Simulation summary

formula & system & theory & remark & result \\
\hline
NH$_2$(ad) on a Ru(0001) slab preloaded with 1.9 acac ligands per nm² & 1.59 nm² cell, acac: acetylacetonate & optB88-vdW//rev-vdW-DF2 & the same calculation in rev-vdW-DF2 missed its lab check on clean surfaces & ΔE$_{form}$ (ref. NH$_3$(g) and H$_2$(g)) -0.75 eV \\
bare α-Al2O3(0001) & surface Al atom (bonded to 3 O, and to O of the adsorbate; 0.4 Å above the adsorbate-free surface's top heavy atom) beside reacted HCOOH (split into CHO2 (on Al) and H (on O)), coverage 0.73 per nm² & HSE06 ΔSCF on r2SCAN+rVV10 geometries & its calibration, in a metal, may not carry over; other products may be lower & Al 2p3/2 core-electron binding energy (CEBE) from the adsorbate-free substrate's vacuum level on a scale anchored to one measured line 78.02 eV \\
one added water molecule (whole or as two hydroxyls) in amorphous In-Ga oxide (In:Ga = 1:2) & at a site beside a void where it rests at charge 0 as two hydroxyls, with O bonded to Ga at 1.97 Å, In at 2.20 Å, In at 2.64 Å, and O bonded to Ga at 1.90 Å, Ga at 1.97 Å & r²SCAN & a learned potential made the glass; not checked against measurements, and a related check on crystals missed; one site in one model & relative energy of the two-OH form (intact molecule taken as zero) -1.33 eV \\
amorphous HfO$_2$ with a surface OH density of 6.7 nm⁻² & N atom (in C8H25N4Sn; bonded to 2 C and Sn, and to Hf of the surface) of reacted Sn(NMe2)4 (turned into C8H25N4Sn (with H from the slab, on Hf and O)), at a coverage of 0.84/nm² & HSE06 ΔSCF on r2SCAN+rVV10 geometries & its lab check passed, but had no case like this; one small patch, and a learned potential made the glass; other products may be lower & N 1s core-electron binding energy (CEBE) from the adsorbate-free substrate's vacuum level on a scale anchored to one measured line 402.81 eV \\
amorphous 5:1:6 indium-gallium-zinc oxide & O atom (neighbours Zn at 1.91 Å (which has 4 O), Zn at 1.91 Å (4 O), In at 2.04 Å (5 O)), undefected host, quenched structure no. 3 & LAK ΔSCF on r2SCAN geometries & not checked against measurements; a learned potential made the glass & O 1s chemical shift in binding energy, referenced to the average of all O sites in the defect-free film -0.02 eV \\
CH$_2$C(O)CHC(C)O_ads on molybdenum (111) & - & rev-vdW-DF2 & - & smallest bond length between C of the adsorbate and Mo of the surface 2.10 Å; smallest bond length between O of the adsorbate and Mo of the surface 1.95 Å; max. C-C bond length (adsorbate) 1.49 Å; maximum C–O bond distance in the adsorbate 1.38 Å \\
dissociation of gas-phase RhClBr$_2$⁺ into RhBr$_2$⁺ and Cl & - & ωB97M-V//ωB97X-D3(BJ) & not checked against measurements; a ground state's spin is unsure; the ion may have a lower form & dissociation energy (T = 0 K) 1.91 eV \\
Ga$_2$O$_3$ in the amorphous phase & O atom (bonded to 3 Ga; 2.62 Å from the defect) at an O vacancy holding two H (charge 0; as two H on metals; the missing O was bonded to 3 Ga; nearest metals Ga at 1.8 Å, Ga at 1.8 Å, Ga at 2.5 Å, Ga at 3.1 Å and Ga at 3.5 Å) & LAK on r2SCAN geometries & such values missed their lab check; a learned potential made the glass & ¹⁷O C_Q 5.29 MHz \\